| crystal | space group | case | method | result |
|---|---|---|---|---|
| MnSO4 | Cmcm | - | r²SCAN+U | G-modulus 37 GPa; Young's modulus 94 GPa |
| spinel Sc₂ZnSe₄ | - | temperature: 300 | Boltzmann equation in the hybrid HSE06 | HSE06-BTE ⟨κl⟩ at room temperature 6.55 W/mK; lowest directional lattice thermal conductivity at room temperature from the Boltzmann transport equation with HSE06 6.55 W/mK; highest-to-lowest directional ratio of lattice thermal conductivity κl at room temperature obtained by solving the BTE with HSE06 1.00; average phonon broadening relative to mode frequency at room temperature from the BTE with the HSE06 hybrid functional 1.34 %; HSE06 BTE fraction of phonon thermal conductivity arising from intermode tunneling at room temperature 3.74 % |
| In₂CuAsS₂ | I-4m2, No. 119 | - | r2SCAN | average volume per atom 23.5 Å^3/atom |
| corundum-type V₂O₃ | R-3c, No. 167 | - | harmonic phonons in HSE06 (with PBEsol+U's Born charges) | ⟨ωph⟩ (HSE06) 391 1/cm; vibrational zero-point energy (ZPE) with the HSE06 hybrid functional 72.8 meV/atom; wavenumber of the softest cell-doubling phonon with the HSE06 hybrid functional (negative when imaginary) 134 1/cm; highest HSE06 phonon frequency 722 1/cm; 1D u_rms (V, 0 K, HSE06) 0.0369 Å; V mean force constant ⟨F⟩ from HSE06 296 N/m |
| hexagonal NbSi₂ | - | (22-43)-oriented surface | r2SCAN | specific surface energy 2.16 J/m^2 |
| Sc₅P₄Se | I4/m, No. 87 | (001)-oriented surface | r2SCAN | workfunction 3.78 eV |
| NbZr₃C | C2/m, No. 12 | - | r2SCAN | G-modulus 67 GPa; Young's modulus 173 GPa |
| ordered ZnSe₀.₂₅S₀.₇₅ | P-43m, No. 215 | - | Boltzmann equation in r²SCAN+rVV10 | fraction of the phonon thermal conductivity carried by interband tunneling at room temperature (r2SCAN BTE) 1.09 %; anisotropy factor κ_lat(max)/κ_lat(min) at room temperature from the BTE with the r2SCAN meta-GGA 1.00; minimum over directions of the lattice thermal conductivity κl at room temperature from r2SCAN Boltzmann transport 21.72 W/mK; ⟨Γ/ω⟩ (phonon BTE, r2SCAN, 300 K) 1.37 %; direction-averaged lattice thermal conductivity κL at room temperature from dispersion-corrected r2SCAN 21.7 W/mK |